Calculated properties

r²SCAN+rVV10 predicts that ordered Hg<sub>0.5</sub>Cd<sub>0.5</sub>Te (space group R3m) has a magnetic moment of 0.00 μB/atom. r²SCAN gives Pt<sub>2</sub>CuO<sub>3</sub> (space group P2/m) (remark: the magnetic order is undecided) a magnetic moment of 0.10 μB/atom. r²SCAN+U predicts that ordered W<sub>0.5</sub>Mo<sub>0.5</sub>O<sub>3</sub> (space group P2/m) has a magnetic moment of 0.00 μB/atom. r²SCAN predicts that Nb10Co2Pt3 (space group Pnnm) has a magnetic moment of 0.00 μB/atom. r²SCAN predicts that CsNaCa6Ge2As2 (space group P2/m) has a magnetic moment of 0.00 μB/atom. r²SCAN gives MoTl<sub>4</sub>O<sub>5</sub> (space group P2<sub>1</sub>3) a magnetic moment of 0.00 μB/atom. r²SCAN+rVV10 gives V<sub>3</sub>Tl<sub>2</sub>HS<sub>6</sub> (space group P6<sub>3</sub>/mcm) a magnetic moment of 0.00 μB/atom. r²SCAN predicts that Zr6CoAl2 (space group P-62m) (remark: the magnetic order is undecided) has a magnetic moment of 0.14 μB/atom. r²SCAN gives Ni<sub>2</sub>CsB<sub>2</sub> (space group Pmm2) a magnetic moment of 0.00 μB/atom. r²SCAN predicts that Gd2BiO2 (space group I4/mmm) has a magnetic moment of 0.00 μB/atom. r²SCAN gives Zr6Ni7Ga16 (space group Fm-3m) a magnetic moment of 0.00 μB/atom. r²SCAN+rVV10 gives Mg2ZrN2 (space group P-3m1) a magnetic moment of 0.00 μB/atom.